Simulation summary

r²SCAN on HSE06 geometries predicts that a niobium atom occupying a hafnium lattice site next to a nitrogen atom occupying an oxygen lattice site in monoclinic HfO2 in #14 (charge -1, spin 1/2, on the O site with 4 Hf at a mean 2.20 Å, about C1 symmetry, nucleus: O with 2 Hf at 2.01 to 2.14 Å and 1 Nb at 2.05 Å, 2.05 Å from the atom with the most spin) (remark: the sign means little, as η is near 1) has a nuclear quadrupole coupling constant of ¹⁷O of -1.54 MHz.

r²SCAN on HSE06 geometries gives a titanium atom occupying a hafnium lattice site next to an aluminum atom occupying a silicon lattice site in tetragonal Hf1 O4 Si1 in #141 (charge 0, spin 1/2, about Cs symmetry, nucleus: O with 1 Al at 1.83 Å, 1 Ti at 2.12 Å and 1 Hf at 2.41 Å, with the most spin) a nuclear quadrupole coupling constant of ¹⁷O of -12.0 MHz and a spin density integrated over the atom's Voronoi cell of 0.749 electrons.

DD-PBE0 on HSE06 geometries gives an oxygen monovacancy in rutile (TiO2) (charge 0, spin 1, about C1 symmetry, nucleus: O with 3 Ti at 1.88 to 1.98 Å, 8.35 Å from the atom with the most spin) (remark: the sign means little, as η is near 1) a nuclear quadrupole coupling constant of ¹⁷O of 1.08 MHz.

r²SCAN on HSE06 geometries gives a calcium atom occupying an aluminum lattice site in sapphire (Al2O3) (charge 0, spin 1/2, about C1 symmetry, nucleus: O with 4 Al at 1.84 to 1.98 Å, 4.92 Å from the atom with the most spin) a nuclear quadrupole coupling constant of ¹⁷O of 2.02 MHz and a spin density integrated over the atom's Voronoi cell of 0.026 electrons.

PBEsol on HSE06 geometries gives a tantalum atom occupying a hafnium lattice site next to a silicon atom occupying a hafnium lattice site in Hf1 O4 Zr1 in #7 (polar orthorhombic phase, Hf and Zr in alternate (001) planes, charge 0, spin 1/2, about C1 symmetry, nucleus: O with 1 Ta at 2.10 Å, 2 Zr at 2.15 to 2.20 Å and 1 Hf at 2.26 Å, 2.1 Å from the atom with the most spin) (remark: this charge is never the stable one; the sign means little, as η is near 1) a nuclear quadrupole coupling constant of ¹⁷O of 0.82 MHz.

r²SCAN on HSE06 geometries gives an oxygen monovacancy next to a titanium atom occupying a zirconium lattice site in monoclinic ZrO2 in #14 (charge -1, spin 1/2, on the O site with 3 Zr at a mean 2.09 Å, about C1 symmetry, nucleus: O with 3 Zr at 2.12 to 2.20 Å and 1 Ti at 2.40 Å, 2.4 Å from the atom with the most spin) a nuclear quadrupole coupling constant of ¹⁷O of -0.90 MHz and a spin density integrated over the atom's Voronoi cell of 0.011 electrons.

r²SCAN on HSE06 geometries gives an arsenic atom occupying a gallium lattice site in monoclinic Ga2O3 (charge +1, spin 1/2, on the Ga site with 4 O at a mean 1.84 Å, about Cs symmetry, nucleus: O with 1 As at 1.92 Å and 3 Ga at 2.04 to 2.08 Å, 1.92 Å from the atom with the most spin) (remark: this charge is never the stable one) a nuclear quadrupole coupling constant of ¹⁷O of -4.35 MHz and a spin density integrated over the atom's Voronoi cell of 0.232 electrons.

r²SCAN on HSE06 geometries gives a hafnium atom occupying a silicon lattice site next to an arsenic atom occupying a silicon lattice site in α-quartz SiO2 (charge 0, spin 1/2, about C1 symmetry, nucleus: O with 2 Si at 1.62 to 1.63 Å, 4.23 Å from the atom with the most spin) (remark: this charge is never the stable one) a nuclear quadrupole coupling constant of ¹⁷O of -4.90 MHz and a spin density integrated over the atom's Voronoi cell of 0.016 electrons.

r²SCAN on HSE06 geometries gives an oxygen monovacancy next to a nitrogen atom occupying an oxygen lattice site in cubic Y2O3 in #206 (charge +2, spin 1/2, about C1 symmetry, nucleus: O with 4 Y at 2.24 to 2.34 Å, 2.89 Å from the atom with the most spin) a nuclear quadrupole coupling constant of ¹⁷O of 0.94 MHz and a spin density integrated over the atom's Voronoi cell of 0.040 electrons.

r²SCAN on HSE06 geometries gives hydrogen at an interstitial site next to an aluminum atom occupying a silicon lattice site in zircon (ZrSiO4) (charge +1, spin 1/2, about C1 symmetry, nucleus: O with 1 Al at 1.81 Å and 2 Zr at 2.23 to 2.34 Å, with the most spin) a nuclear quadrupole coupling constant of ¹⁷O of -11.4 MHz and a spin density integrated over the atom's Voronoi cell of 0.689 electrons.